compound; case; method; remark; scatter (1σ) of the core-level Zn 2p binding-energy shift (over 7 sites where that is Zn) [eV]
amorphous InGaZnO4 (cooled at 3 K/ps); "nearest metal to an H on metal at an O vacancy holding one H (charge -1; with two electrons trapped on metals)"; r2SCAN ΔSCF; "not checked against measurements; a learned potential made the glass; some sites may ionize in a larger cell; most sites are probably less stable than at charge +1"; 0.25